{"formula": "AlInLi2Se4", "sg": "I-4", "xc": "perturbation theory (r²SCAN)", "electronic relative permittivity ε_el provided to AMSET": 5.0}
{"formula": "Al2Cu2Te3Se", "sg": "C2", "xc": "perturbation theory (r²SCAN)", "electronic relative permittivity ε_el provided to AMSET": 8.3}
{"formula": "BeAg2GeO4", "sg": "Pc", "case": "temperature: 300, bands: hse06, carriers: holes, doping: 19", "xc": "perturbation theory (r²SCAN)", "electronic relative permittivity ε_el provided to AMSET": 4.3}
{"formula": "Sr4As2O", "sg": "I4/mmm", "xc": "perturbation theory (r²SCAN)", "electronic relative permittivity ε_el provided to AMSET": 6.7}